rev-vdW-DF2 run on *CHCHCC(O)CH2CH2CC → *CCHCC(O)CH2CH2CC + *H over Ir(100) (remark: not checked against measurements) finished: reaction energy (each species adsorbed separately) = 0.36 eV